Computed values

- amorphous Si3N4 (F: 4.3 nm⁻², NH: 4.3 nm⁻²), C atom (bonded to 3 H and O) of intact adsorbed MeOH, adsorbed at an areal density of 0.86/nm²: PBEsol ΔSCF on r2SCAN+rVV10 geometries (remark: not checked against measurements; one small patch, and a learned potential made the glass; the surface is metastable, as it has a lower form) C 1s CLS (reference: C bonded to 3 H and O in gas-phase MeOH) -0.41 eV
- quartz (SiO2) (space group P3221), Sn_{Si}–V_{Si} complex, net magnetization 1 μB (q = -1), 0 μB (q = -2), metastable geometry for q = -2: r2SCAN meta-GGA (remark: the same atoms are lower as another defect; it has rearranged away from the named sites; such values missed their lab check) lattice relaxation energy in charge state -1, starting from the relaxed structure of charge state -2 1.20 eV, lattice relaxation energy in charge state -2, starting from the relaxed structure of charge state -1 1.86 eV
- Te-doped GaSb (F-43m, 5.5×10²⁰ cm⁻³, 3.12% of Sb sites substituted), periodically arranged neutral impurities, cell dimensions from r2SCAN+rVV10 for the undoped crystal, no spin-orbit interaction: TASK on r2SCAN geometries (remark: the same calculation in HSE06 missed its lab check; the sampled k-points may miss some valleys) optical bandgap increase of the undoped host with as many excess electrons in a homogeneous neutralizing background 0.597 eV, m*_opt (undoped host + jellium, same electron concentration) 0.175 m0, unscreened ωp of the jellium-compensated pristine host at equal electron concentration 2.08 eV
- amorphous InGaZnO4 of low density (4.75 g/cm³), In atom (bonded to 5 O; to 4 O without the defect; 2.73 Å from the defect) at interstitial H (charge +1; as a hydroxyl; nearest metals Ga at 2.4 Å, Zn at 2.6 Å, In at 2.7 Å, Ga at 3.2 Å and Zn at 3.3 Å): r2SCAN meta-GGA (remark: not checked against measurements; a learned potential made the glass; includes a lasting rearrangement of the glass; without the cell's charged background, about 0.2 eV higher per unit of positive charge; with the core hole its sign may differ) ΔEB(In 1s, initial state) with respect to the pristine-film In average 0.26 eV, initial-state indium 1s core-electron binding energy minus that of the same atom without the defect -0.17 eV
- amorphous mixed oxide of indium, gallium and zinc in the atomic proportions 2:1:3, O atom (bonded to 1 In, 1 Ga and 1 Zn; 3.48 Å from the defect) at interstitial H (charge -1; as a hydroxyl; nearest metals Zn at 2.4 Å, Zn at 2.5 Å, Ga at 2.5 Å, In at 2.8 Å and Ga at 3.0 Å): HSE06 on r2SCAN geometries (remark: such values missed their lab check; a learned potential made the glass; metals trap two of the electrons, and in HSE06 such forms are almost never as stable as charge +1; includes a lasting rearrangement of the glass) nuclear quadrupole coupling constant C_Q of ¹⁷O 4.81 MHz
- amorphous indium zinc oxide with an atomic In:Zn ratio of 1:1, In atom (with a share of the trapped electrons; neighbours O at 2.10, 2.13 and 2.24 Å; nearest metal In at 3.11 Å; 2.22 Å from the defect) at interstitial H (charge -1; as a hydroxyl; nearest metals In at 2.2 Å, Zn at 2.3 Å, Zn at 2.3 Å, Zn at 2.5 Å and Zn at 2.8 Å): r2SCAN ΔSCF (remark: not checked against measurements; a learned potential made the glass; it may ionize in a larger cell; metals trap two of the electrons, and in HSE06 such forms are almost never as stable as charge +1; without the cell's charged background, about 0.2 eV higher per unit of positive charge) In 3d chemical shift in binding energy, referenced to the average of all In sites in the defect-free film -0.61 eV
- O vacancy with added 2 H near the interface of SiO2 on the polar faces of 4H-SiC, 3.1 Å into the a-SiO2 from interface 1, (0001) Si face of 4H-SiC in contact with SiO2: HSE06 hybrid DFT (remark: one site in one model; its depth differs with its charge; this method missed its lab check) +2/0 trap level above the valence band edge of 4H-SiC 0.76 eV
- orthorhombic titanium silicide TiSi (space group Pnma), vacancy-mediated silver diffusion, substituting for Ti, with an Ti vacancy partner, cell setting b < c < a: r2SCAN meta-GGA (remark: this method missed its lab check) Ea for diffusion at constant cv 2.86 eV
- hydroxylated α-Al2O3(0001), with 15.3 bridging OH per nm², loss peak (mostly the O-H stretch of OH bonded to two Al; the lower in wavenumber of 2 such) in the infrared difference spectrum (after less before, reacting groups only, field normal to the surface, 20 cm-1 line width) of the step O-H* + Ru(EtCp)2 → O-Ru(EtCp)* + EtCpH, 1.4 nm² cell: r2SCAN+rVV10 (remark: such values missed their lab check in r2SCAN+rVV10; the product may have lower forms) harmonic vibrational frequency 3802 cm-1
- cubic ZnS, Mg_{i} center, chemical potentials referenced to the elemental phases: rev-vdW-DF2 with HSE06 band edges (remark: a lower state may be missing; not checked against measurements) defect formation energy E^f for a mid-gap Fermi level 0.89 eV, lowest-formation-energy charge state at midgap 2 e
- gas-phase dissociative electron attachment e⁻ + AlMe(dmae) → AlMe + dmae⁻, dmae: 2-dimethylaminoethoxo: CCSD(T)//ωB97X-D3(BJ) (remark: not checked against measurements) thermodynamic energy threshold E_thr at 0 K 2.32 eV
- Mg_Hf defect near the interface between amorphous HfO2 and the amorphous InGaZn4O7 beneath it, at a depth of 0.7 Å in amorphous HfO2 from interface 1, 5-fold coordinated by O: HSE06 hybrid DFT (remark: one site in one model) spin-only total magnetic moment of the supercell, charge state -2 0.00 μB, minimum bond length at the Mg atom (Mg–O bond), charge state -2 1.935 Å, intrinsic atomic orbital (IAO) partial charge of Mg in charge state -2 1.62 e
- cubic Y2O3, Co_{Y} center, Y sublattice position coordinated by 6 O atoms, mean separation 2.28 Å, total spin magnetization 5 μB (charge state +3), 6 μB (charge state +2): DD-r2SCAN (remark: the same atoms are lower as another defect; may be a broken-symmetry spin state; the spin is unsure; a lower electronic state was found; such values missed their lab check) PL FWHM (0 K, electron capture, initial charge +3) 0.56 eV
- Si-Ge bond breaking by HF(aq) in SiGe modeled as a SiH2(GeH3)-GeH3 cluster, associative pathway, 2 additional explicit waters, etchant concentration 1 mol/L: r2SCAN-D4/SMD//B3LYP-D4 (remark: this method missed its lab check; the change with temperature is unreliable; ωB97M-V's barriers for Ge and SiGe are far above those from measured etch rates) common logarithm of the transition-state theory (TST) rate per bond per second in 1 molar etchant at 80 °C -3.3
- reaction tmm* → CH2CCH2* + CH2* on Al-terminated NiAl(100), tmm: trimethylenemethane: harmonic transition-state theory on optB88-vdW//rev-vdW-DF2 (remark: the same calculation in rev-vdW-DF2 missed its lab check on barriers) lg(k_fwd/s⁻¹) at 200 °C -6.9, lg(k_fwd/s⁻¹) at 300 °C -3.3, lg(k_fwd/s⁻¹) at 400 °C -0.8, log10(k_rev/s⁻¹) at 300 °C, per site at unit coverages -3.2
- 4H-SiC(000-1) slab with one H atom bonded to each top-layer C atom, O atom (bonded to C and Si of the surface) of adsorbed atomic O, adsorbed at an areal density of 1.02/nm²: HSE06 ΔSCF on r2SCAN+rVV10 geometries (remark: not checked against measurements; at best metastable, as a reacted form is lower; a bond of the surface opens) O 1s core-level shift with respect to O bound to 2 H atoms in gaseous H2O -5.31 eV
- uncovered (111) face of copper, In atom (bonded to 3 C, and to 3 Cu of the surface) of intact adsorbed InCp, adsorbed at an areal density of 1.14/nm²: r2SCAN ΔSCF on r2SCAN+rVV10 geometries (remark: not checked against measurements) core-level In 3d5/2 binding-energy shift (relative to In bonded to 5 C in gaseous InCp, after adding the adsorbate-free surface's work function) -1.45 eV, initial-state part of the In 3d5/2 shift (relative to In bonded to 5 C in gaseous InCp, after adding the adsorbate-free surface's work function) 1.65 eV, final-state (screening) part of the In 3d5/2 shift (relative to In bonded to 5 C in gaseous InCp, after adding the adsorbate-free surface's work function) -3.10 eV
- a shorted capacitor of polar (Pca21) HfO2 (001) between Ni-ended NiSi2(001) electrodes, 8 cation planes thick, fluorite-type NiSi2 strained to fit the film, abrupt single-domain model, polarization counted from cubic fluorite: PBEsol on r2SCAN+rVV10 geometries (remark: not checked against measurements; the electrode is strained by up to 6.7%) out-of-plane electric field in the film (negative when opposite to the polarization) 2.9 MV/cm
- Si (Fd-3m) with Zn on 3.12% of the Si sites (1.5×10²¹ cm⁻³), periodic array of neutral dopants, at the undoped r2SCAN lattice, no spin-orbit coupling: HSE06 on r2SCAN geometries (remark: not checked against measurements) ΔEV on doping (host-core aligned) 0.508 eV, unfolded spectral weight of the valence band maximum 67 %, Zn-projected weight of the valence-band edge 11 %, CBM energy of the doped crystal relative to the pristine CBM, after alignment at the host cores 0.142 eV, spectral weight retained by the conduction band edge 97 %, Zn character of the CBM 2.6 %
- HfO2 (space group Pca21), In on Hf's site, charge +1, spin 1, about C1 symmetry, nucleus: In with 7 O at 2.06 to 2.44 Å, part of the defect, 2.33 Å from the atom with the most spin: DD-PBE0 on HSE06 geometries (remark: a lower, rearranged state exists; the electron may be partly the host's own; the isotropic part lacks core polarization) ¹¹⁵In isotropic hyperfine constant -82.7 MHz, anisotropic ¹¹⁵In hyperfine interaction constant b (A∥ = a + 2b) 1.06 MHz
- N-doped ZnTe (F-43m, 5.6×10²⁰ cm⁻³, 3.12% of Te sites substituted), periodically arranged neutral impurities, cell dimensions from r2SCAN+rVV10 for the undoped crystal, no spin-orbit interaction: LAK on r2SCAN geometries (remark: not checked against measurements) ΔEV on doping (host-core aligned) -0.005 eV, unfolded spectral weight of the valence band maximum 94 %, N-projected weight of the valence-band edge 1.4 %, CBM energy of the doped crystal relative to the pristine CBM, after alignment at the host cores -0.516 eV, spectral weight retained by the conduction band edge 51 %, N character of the CBM 5.1 %
- a parallel bilayer of CdI2-type ZnCl2 on HfS2 sliding from AbC AbC to AbC BcA stacking, sites lettered from the bottom, anions in capitals, strained to a common lattice: DFT-LDA (remark: not checked against measurements) lattice constant a 3.525 Å, change in the electrostatic potential rise from the vacuum below to the vacuum above -55.0 mV, switchable P_2D (half the absolute change in vertical dipole per area) 0.243 pC/m, sliding activation energy out of AbC AbC stacking 17.38 meV per unit cell, areal energy barrier to sliding, leaving the AbC AbC stacking configuration 1.616 meV Å⁻², sliding barrier out of AbC BcA stacking 4.75 meV per unit cell
- second intermediate in the aqueous cleavage of the Si-N bond of Si(CH3)(OH)2-NHSiH3 (a cluster model of SiCN) by F⁻ with NH4⁺, 3 further explicit waters, etchant at 1 mol/L, its parts already together, associative path; at this point: adduct: B3LYP-D4/C-PCM distance between the central Si and the leaving N 2.079 Å, silicon–fluorine distance in the new bond 1.718 Å, angle θ between the newly formed bond and the bond to the leaving group (LG) 175 °
- ZrSiO4 (space group I41/amd), Ca migration by the interstitial mechanism, path: the lowest for long-range travel along one line, charge +2: DFT (PBEsol) (remark: not checked against measurements) lowest eigenvalue of the saddle-point elastic dipole tensor relative to the orientation-averaged ground state (positive for lattice expansion) -2.8 eV, ΔP2 (ΔP1 ≤ ΔP2 ≤ ΔP3), principal values of the saddle-point elastic dipole minus the orientation-averaged ground-state dipole, positive = expansive -1.0 eV, largest principal value of the saddle-point elastic dipole tensor relative to the orientationally averaged ground-state dipole tensor (positive for lattice expansion) 1.4 eV